Compound, Space group, System, Method, Lattice thermal conductivity (a) [W/(m K)], Lattice thermal conductivity (b) [W/(m K)], Lattice thermal conductivity (c) [W/(m K)]
InSiSe₃, P-31m, absolute temperature 600 K, r2SCAN+rVV10, 2.1, 2.1, 0.78